Computed values

| formula | symmetry | method | density of states within about 0.4 eV of the Fermi level [states/eV per atom] |
|---|---|---|---|
| Co$_3$CaB$_2$ | No. 191 | hybrid DFT (HSE06) | 0.159 |